YCuSe2 in C2/m, no. 12
functional: PET-OMAD-S (machine-learned potential)
Hill-averaged shear modulus GH: 25.75 GPa
modulus of elasticity (Hill average): 66.73 GPa
ν (Hill average): 0.296
longitudinal sound speed in the polycrystalline material: 3.916 km/s
transverse elastic wave velocity in the polycrystal: 2.108 km/s
elastic Debye temperature θD: 249.2 K

HfTi2FeOs2Al6 in Imm2
functional: AM05
energy of mixing ΔE_mix (reference states: HfTi2Os3Al6 and HfTi2Fe3Al6, both in space group Imm2): -7.909 meV/atom